Simulation summary

OH-terminated m-ZrO2(-111) (4.5 bridging OH nm⁻²), surface O atom (bonded to 3 Zr, and to Mo of the adsorbate; 0.8 Å below the adsorbate-free surface's top heavy atom) beside intact adsorbed MoO2Cl2, adsorbed at a surface density of 0.75 × 10¹⁴ per cm²; r²SCAN+rVV10 (remark: a bond of the surface opens); minimum bond distance r_min(O–Zr) 2.24 Å; O-Zr bond length (max) 2.49 Å; d(O–Mo_ads) 2.00 Å